[r2SCAN] GaSiSr (P6̄m2, No. 187): colour CIELAB (L*) = 67, colour CIELAB (a*) = -5, colour CIELAB (b*) = -10, colour CIELAB (C*) = 12
[r2SCAN] CaYCo4 (F-43m): colour CIELAB (L*) = 82, colour CIELAB (a*) = 1, colour CIELAB (b*) = 6, colour CIELAB (C*) = 6
[r2SCAN] Mg₂RhSc₃ (Cmmm, No. 65): colour CIELAB (L*) = 78, colour CIELAB (a*) = -1, colour CIELAB (b*) = 10, colour CIELAB (C*) = 10
[r2SCAN] PtZn₂Zr (F4̄3m, No. 216): colour CIELAB (L*) = 75, colour CIELAB (a*) = 6, colour CIELAB (b*) = 1, colour CIELAB (C*) = 6
[r2SCAN] Ni₄Pt₄V (I4/mmm, No. 139): colour CIELAB (L*) = 88, colour CIELAB (a*) = -1, colour CIELAB (b*) = 1, colour CIELAB (C*) = 1
[r2SCAN] InLaPd₂ (Pmma, No. 51): colour CIELAB (L*) = 77, colour CIELAB (a*) = 1, colour CIELAB (b*) = 5, colour CIELAB (C*) = 5
[r2SCAN] Ga₂NV₃ (P4₁32, No. 213): colour CIELAB (L*) = 76, colour CIELAB (a*) = 0.00, colour CIELAB (b*) = 6, colour CIELAB (C*) = 6
[r2SCAN] Ag₅Au₃ (I4̄m2, No. 119): colour CIELAB (L*) = 96, colour CIELAB (a*) = -11, colour CIELAB (b*) = 32, colour CIELAB (C*) = 34
[r2SCAN] Al₄Fe₈Y (I4/mmm, No. 139): colour CIELAB (L*) = 82, colour CIELAB (a*) = 1, colour CIELAB (b*) = 6, colour CIELAB (C*) = 6
[r2SCAN] Am₂O₆Th (P3̄m1, No. 164): colour CIELAB (L*) = 40, colour CIELAB (a*) = -3, colour CIELAB (b*) = -7, colour CIELAB (C*) = 8
[r²SCAN+rVV10] CuRb₂Te₂ (C2/m, No. 12): colour CIELAB (L*) = 33, colour CIELAB (a*) = 3, colour CIELAB (b*) = -17, colour CIELAB (C*) = 17
[r2SCAN] Au₆SnZn₅ (P2/m, No. 10): colour CIELAB (L*) = 89, colour CIELAB (a*) = 1, colour CIELAB (b*) = 1, colour CIELAB (C*) = 2
[r2SCAN] Cu3AuZn2 (C2/c): colour CIELAB (L*) = 86, colour CIELAB (a*) = 2, colour CIELAB (b*) = 15, colour CIELAB (C*) = 15
[r2SCAN] MgPdCuGa (F-43m): colour CIELAB (L*) = 78, colour CIELAB (a*) = 38, colour CIELAB (b*) = 20, colour CIELAB (C*) = 43
[r2SCAN] AgGa₅Sc₃ (P6̄2m, No. 189): colour CIELAB (L*) = 79, colour CIELAB (a*) = 1, colour CIELAB (b*) = 0.00, colour CIELAB (C*) = 1
[r2SCAN] LaRuSi3 (I4mm): colour CIELAB (L*) = 79, colour CIELAB (a*) = 0.00, colour CIELAB (b*) = 5, colour CIELAB (C*) = 5